Computed values

Within HSE06, a defect pair of beryllium in an interstitial position and a phosphorus-on-nitrogen substitution (Be_{i}–P_{N}) in wurtzite GaN (charge +1, spin 1/2, about Cs symmetry, nucleus: Ga with 4 N at 1.93 to 1.94 Å, 4.57 Å from the atom with the most spin) (remark: this charge is never the stable one; the isotropic part lacks core polarization) is found to have an isotropic ⁶⁹Ga hyperfine coupling a of 50.7 MHz and an axial ⁶⁹Ga hyperfine coupling b (A∥ = a + 2b) of 2.42 MHz. Within DD-PBE0 on HSE06 geometries, K on Ga's site in β-Ga2O3 [C2/m] (charge +1, spin 3/2, on the Ga site with 4 O at a mean 1.84 Å, about C1 symmetry, nucleus: Ga with 6 O at 1.88 to 2.11 Å, 5.07 Å from the atom with the most spin) (remark: a lower, rearranged state exists; the isotropic part lacks core polarization) is found to have an isotropic ⁶⁹Ga hyperfine coupling a of -32.9 MHz and an axial ⁶⁹Ga hyperfine coupling b (A∥ = a + 2b) of -0.61 MHz.